Simulation summary

Au8SeF6 (space group R-3) by r2SCAN+D3(BJ)-ATM -> formation enthalpy -0.5 eV/atom
Sn2Ge7Si3 (space group P3m1) by r2SCAN meta-GGA -> formation enthalpy 0.1 eV/atom